Computed values

Compound	Method	Remark	G_ads (harmonic), 10 Pa, 200 °C [eV]	G_ads (harmonic), 10 Pa, 300 °C [eV]	G_ads (harmonic), 10 Pa, 400 °C [eV]
MoO2Br2/Mo(110) adsorption system	rev-vdW-DF2	this method missed its lab check on binding energies	-4.01	-3.72	-3.43
SiI3CH3 adsorbed on Si-terminated t-MoSi2(112)	rev-vdW-DF2	this method missed its lab check on binding energies	0.57	0.84	1.10